{"formula": "P-doped amorphous SiO2 (PSG) with eight Si atoms for every P atom (simulation cell Si32P4O74)", "case": "reaction P-O + HF → P-F + H-O of one molecule with one P-O bond, at one 1.55 Å bond picked as typical, with the attacked P bonded to 4 O, and the leaving O to 1 P and 1 Si at an angle of 147° to the bond, with the molecule beside it, before it reacts", "xc": "r²SCAN+rVV10", "remark": "the glass is a bond-switching model", "distance from the attacked P to the leaving O [Å]": 1.54, "distance from the attacked P to the molecule's F [Å]": 3.06, "distance from the molecule's F to the transferred H [Å]": 1.03, "distance from the leaving O to the transferred H [Å]": 3.59}
{"formula": "BPSG (Si28B6P4O75 model, Si:B:P = 14:3:2)", "case": "reaction P-O + H2 → P-H + H-O of one molecule with one P-O bond, at one 1.56 Å bond picked as typical, with the attacked P bonded to 4 O, and the leaving O to 1 P and 1 Si at an angle of 143° to the bond, in the product", "xc": "r²SCAN+rVV10", "remark": "the glass is a bond-switching model", "distance from the attacked P to the leaving O [Å]": 2.84, "distance from the attacked P to the molecule's attacking H [Å]": 1.38, "distance from the molecule's attacking H to the transferred H [Å]": 3.64, "distance from the leaving O to the transferred H [Å]": 0.99}